TASK on r²SCAN geometries gives SnO2 (tetragonal, P42/mnm) with 6.25% Mo occupancy of the Sn site (1.7×10²¹ cm⁻³) (periodic charge-neutral doping, pristine r2SCAN lattice constants, SOC not included) (remark: not checked against measurements; one dopant per cell can't show mixed charge states) a free carriers per dopant in the host bands of 0.00.

harmonic transition-state theory on r²SCAN+rVV10//rev-vdW-DF2 predicts that the reaction Mo(N(CH3)2)2* + H* → Mo(N(CH3)2)* + HN(CH3)2* on Si-terminated Mo3Si(110) (remark: the same calculation in rev-vdW-DF2 missed its lab check on barriers; the saddle is only one stage's, and another may be higher; DFT didn't follow the whole path) has a lg(k_f/s⁻¹) at 200 °C, site-normalised, unit coverages of 2.8, a lg(k_f/s⁻¹) at 300 °C, site-normalised, unit coverages of 5.0, a lg(k_f/s⁻¹) at 400 °C, site-normalised, unit coverages of 6.5 and a log10 of the backward rate constant in site⁻¹ s⁻¹ at 300 °C and unit coverages of 7.0.

DFT (PBEsol) predicts that Cu lattice sites left vacant at random in CuAl2 (copper dialuminide) in I4/mcm, No. 140 (c = 6.2/100 per lattice site, or 19% relative to Cu sites only) has a minimum interatomic distance r_min for Cu-Cu pairs of 2.38 angstrom, a smallest separation between any copper atom and its nearest aluminum neighbour of 2.45 angstrom and a minimum interatomic distance r_min for Al-Al pairs of 2.67 angstrom.

r²SCAN-D4//ωB97X-D3(BJ) predicts that the gas-phase dissociation SnHMe → SnMe + H (remark: not checked against measurements) has a bond dissociation energy D_0 of 2.53 eV.

transition-state theory on rev-vdW-DF2//r²SCAN+rVV10 predicts that the reaction Ru(EtCp)2 → C14H17Ru* + H* (by C-H scission; Ru(EtCp)2 = bis(ethylcyclopentadienyl)ruthenium) at a full inhibitor layer of butylphosphonic acid (bound by BuPO3H2 → PC4H10O3* + ½ H2; 5.9 per nm²), less one molecule per cell, on clean (110) surface of molybdenum (in-plane cell area 1.54 nm², pressure of the gas 10 Pa) (remark: not checked against measurements; a structure isn't fully relaxed; from a constrained structure, not a true saddle; the final products' energy is unknown; the reference layer relaxed to a lower form; with estimated vibrations) has a log₁₀ of the net reaction rate per surface site (s⁻¹) at 150 °C, side reactions ignored of -46.4, a log₁₀ of the net reaction rate per surface site (s⁻¹) at 250 °C, side reactions ignored of -37.8 and a log₁₀ of the net reaction rate per surface site (s⁻¹) at 350 °C, side reactions ignored of -31.9.

rev-vdW-DF2 predicts that the reaction CN* → C* + N* on Si/Ti-terminated C54-TiSi2(131) (axes a < b < c) has a length of the breaking C-N bond in the transition state of 1.91 angstrom, a ν_imag of the transition state (magnitude, slab frozen) of 429 1/cm, a net atomic Bader charges summed over the adsorbate in the transition state of -3.08 e and a change in forward activation energy on including zero-point energy of -0.06 eV.

hybrid DFT (HSE06) predicts that interstitial H in monoclinic hafnia in P21/c, No. 14 (net charge +1 e) has an on-site spring constant k_min of hydrogen in the most compliant direction of 2.2 eV/Å², an on-site IFC of H (intermediate axis) of 3.3 eV/Å² and a largest eigenvalue of the on-site force-constant matrix of H of 44.3 eV/Å².

DFT (r2SCAN) gives the C–vacancy pair in c-silicon (charge state -1, Cs symmetry) an average distance between the defect C and its 3 neighbouring Si atoms in a supercell of 64 lattice sites sampled at a single k-point of 1.873 angstrom and a total magnetic moment (spin contribution) of 1 μB.

r²SCAN-D4//ωB97X-D3(BJ) predicts that the entrance-channel complex of the gas-phase ZnCl2 + CH3 → ZnCl + CH3Cl abstraction (S = 1/2) (remark: not checked against measurements) has a H − H(separated reactants) at 298 K of -33.9 kJ mol⁻¹.

hybrid DFT (HSE06) predicts that monoclinic (P21/c) Hf0.5Zr0.5O2 with Ti on 25% of the cation sites (stress-free, one quasi-random Hf12Zr12Ti8O64 cell) (remark: not checked against measurements) has a min(a_pc, b_pc, c_pc) of 5.062 angstrom, an intermediate pseudo-cubic cell parameter of 5.104 angstrom and a pseudocubic long-axis length of 5.282 angstrom.

r²SCAN+rVV10 predicts that tetragonal P42/nmc Hf0.5Zr0.5O2 with Co substituting 6.25% of the cation sites and charge-compensating vacancies on 3.12% of the O sites (relaxed lattice parameters and positions (zero stress), one Hf15Zr15Co2O62 SQS, no configurational averaging) has an effective number of nearest neighbors of O of 3.4 and a mean interatomic distance from O to its bonded neighbors of 2.140 angstrom.

DFT (LDA) predicts that anatase TiO2 with 1 Al for Ti and 1 Cl for O in 8 formula units (lowest arrangement found, stress-free, space group P1, the ideal anatase cell's axes a ≤ b) (remark: not checked against measurements; the cell is polar, so this may be a frozen ferroelectric's response; includes local shifts around the defects) has a P_ion (formal charges) of 7.4 μC/cm2.

DFT (r2SCAN) predicts that interstitial B in ordered Sc0.125Al0.875N in Cm, No. 8 (atomically ordered alloy) has a Bader charge on B for defect charge state q = +3 of 2.24 e, a Bader charge on B for defect charge state q = +2 of 1.63 e, a Bader charge on B for defect charge state q = +1 of 0.85 e, a Bader charge on B for defect charge state q = -1 of -0.76 e, a Bader charge on B for defect charge state q = -2 of -1.23 e and a Bader charge on B for defect charge state q = -3 of -1.90 e.

PW6B95-D3(BJ)//ωB97X-D3(BJ) gives the bimolecular gas-phase abstraction step H + GeH4 → GeH3 + H2 (remark: the same calculation in ωB97M-V missed its lab check on activation energies) a H(TS) − H(separated reactants) at 298 K on the doublet (S = 1/2) surface of 0.9 kJ mol⁻¹.

transition-state theory on RPBE-D3(0) on r²SCAN+rVV10 geometries predicts that one Ar atom on free-standing graphene with a 21.8° tilt boundary of pentagons and heptagons (remark: not checked against measurements; bonds of the sheet break open; rough, by a factor of ten or more; no tunnelling) has a per-pore rate of crossing the membrane barrier as log₁₀(r/s⁻¹), from the free gas at 25 °C and 1 bar of -242.3 and a per-pore rate of crossing the membrane barrier as log₁₀(r/s⁻¹), from the free gas at 400 °C and 1 bar of -104.2.

B2GP-PLYP-D3(BJ)//ωB97X-D3(BJ) predicts that electron-attachment-induced CO loss from gas-phase Ru(CO)3(OH2) giving Ru(CO)2(OH2)⁻ (remark: not checked against measurements) has an E_th (thermochemical, 0 K) of 0.62 eV.